{"compound": "amorphous In-Ga-Zn oxide (In:Ga:Zn = 2:2:1)", "system": "O atom (bonded to 2 In and 1 Ga; 2.78 Å from the defect) at interstitial H (charge -1; as H on metal; nearest metals Ga at 1.6 Å, Ga at 2.4 Å, Zn at 2.5 Å, Zn at 3.0 Å and In at 3.5 Å)", "method": "DFT-r2SCAN", "remark": "such values missed their lab check; a learned potential made the glass; usually not the lowest form at this charge; includes a lasting rearrangement of the glass", "NQCC C_Q for ¹⁷O [MHz]": 5.43, "quadrupole asymmetry parameter η": 0.59}